Within r²SCAN, Pd diffusion by exchange with a vacancy in cobalt disilicide (CoSi2) in Fm-3m, No. 225 (initial Pd substitution on the Si sublattice with an Si vacancy, most stable pair places Pd on a Co site, chemical-potential bounds set by the pure elements or zero vacancy formation energy, no other compounds considered) (remark: this method missed its lab check; a structure wasn't relaxed in its final electronic state; an upper bound; diffusion in real samples may be far faster) is found to have an activation energy of diffusion with equilibrium vacancies (Co-rich) of 2.64 eV and an activation energy of diffusion with equilibrium vacancies (Si-rich) of 3.25 eV.

The removal of one surface atom as RuI3(g) on initially bare Ru(10-10), after adsorbing 8.7 I per nm² (0.92 nm² cell) was studied in r2SCAN+rVV10 (remark: not checked against measurements; an upper bound; its electronic state is in doubt; r2SCAN+rVV10's magnetism here may be an artefact), where its removal energy (at the easiest site found, with any ligands taken from the surface) equals 6.20 eV.

Within HSE06 on r2SCAN geometries, an O atom (bonded to 3 Ga; 2.49 Å from the defect) at interstitial H (charge -1; as a hydroxyl; nearest metals Ga at 2.6 Å, Ga at 2.6 Å, Ga at 2.7 Å, Ga at 2.8 Å and Ga at 3.0 Å) in a-InGaO (In:Ga = 1:5) (remark: such values missed their lab check; a learned potential made the glass; metals trap two of the electrons, and in HSE06 such forms are almost never as stable as charge +1; includes a lasting rearrangement of the glass) is found to have a quadrupole coupling C_Q of ¹⁷O of 4.45 MHz.

Within DD-RSH-CAM, substitutional Nb on the Zn site in ordered Mg0.125Zn0.875Se in F-43m, No. 216 (ordered alloy, Wyckoff position 4b, coordinated by 4 Se at an average distance of 2.47 Å) is found to have an emission width at 300 K (hole capture at charge 0) of 0.34 eV.

A C atom (bonded to 3 H and N; one of 2 alike) of intact adsorbed HNMe2 on bare Co(0001) surface (θ = 1.19 nm⁻²) was studied in PBEsol ΔSCF on r2SCAN+rVV10 geometries (remark: not checked against measurements), where its core-level C 1s binding-energy shift (relative to C bonded to 3 H and N in gaseous HNMe2, after adding the adsorbate-free surface's work function) equals -0.71 eV.

Within PBEsol + harmonic transition-state theory on rescaled r2SCAN geometries and vibrations, Cl migration by the interstitial mechanism in TiB2 in P6/mmm (in the fastest direction, within the (001) plane) (remark: not checked against measurements; the barrier for three-dimensional diffusion is at rougher settings; one hop wasn't confirmed by a DFT saddle, so a barrier may be higher; most of the impurity would be trapped at vacancies, so a measured diffusivity would be lower) is found to have a log10 of the diffusivity in m²/s (100 °C) of -20.9, a log10 of the diffusivity in m²/s (400 °C) of -14.5, a log10 of the diffusivity in m²/s (800 °C) of -11.5, an activation energy of diffusion (Arrhenius slope at 400 °C) of 1.07 eV and a log10 of the diffusion prefactor D0 in m²/s (400 °C) of -6.4.

A top Zr atom (originally bonded to 6 F) carrying 2 py (py = pyridine) on a-ZrF4 (surface area of 1.39 nm² per cell) was studied in r2SCAN+rVV10 (remark: one site of one small amorphous model), where its Bader charge of the Zr atom equals 2.83 e, its total Bader charge of the ligands equals 0.31 e, its outward displacement of the Zr atom equals -0.04 Å, its length of the Zr atom's shortest bond to the surface equals 2.11 Å and its number of the Zr atom's remaining bonds to the surface equals 5.

Within HSE, interstitial H in amorphous In-W-O with an In/W atomic ratio of 5/1 (mean over 4 sites with 2 In around the hydroxyl's O) (remark: a learned potential made the glass; not checked against measurements) is found to have a lowest single-hop barrier (charge +1, the proton moves to another O) of 0.54 eV.

Within r2SCAN+rVV10, the etch reaction CrF3(s) + HCl(g) → CrF2Cl(g) + HF(g) of crystalline CrF3 in R-3c is found to have an overall reaction energy per atom removed of 3.60 eV.

a 4-atom Pd cluster on β-Si3N4(10-10) with 4.5 NH2 and 4.5 NH per nm² (lowest heaped or upright form) was studied in r2SCAN+rVV10, where its shortest Pd-Pd distance within the cluster equals 2.52 Å, its shortest distance to a surface H atom equals 2.17 Å, its net Bader charge on the cluster equals -0.15 e, its net Hirshfeld spin moment on the cluster equals 1.9 μB and its adhesion energy against the free cluster frozen in this shape (positive if bound) equals 3.34 eV.

HF on the Si-terminated IrSi(011) surface (axes b < a < c) with a precoverage of 10.2 F per nm² (in-plane cell area 1.57 nm²) was studied in rev-vdW-DF2 (remark: the surface itself rearranges; the layer rearranges into a lower form than its reference; an adsorbed state may be short-lived; the layer has a lower arrangement that the search missed; the search may have missed a lower arrangement of the layer; may include a further rebuilding of the surface), where its net Bader charge on the adsorbate equals 0.00 e, its work function change on adsorption equals -0.13 eV and its highest harmonic wavenumber of the adsorbate equals 3627 cm-1.

Within HSE, a Mg–N defect pair (Mg_Zr–N_O) in monoclinic zirconium oxide in P21/c, No. 14 (most stable configuration of each charge state) (remark: the supercell may bias an open shell's anisotropy; not checked against measurements) is found to have a lowest principal value of the elastic dipole (positive if it expands the crystal) (charge 0) of -4.1 eV, a middle principal value of the elastic dipole (positive if it expands the crystal) (charge 0) of -1.2 eV and a highest principal value of the elastic dipole (positive if it expands the crystal) (charge 0) of 5.1 eV.